Calculated properties

Q: What does r²SCAN+D3(BJ) give for a neutral fluorine-site vacancy in orthorhombic Ca3SnF2 (calcium tin fluoride) in #63 (simulation box of 24 atoms)?
A: The net magnetic moment of the simulation cell (spin only) is 1 μB and the maximum site-projected spin moment is 0.042 μB.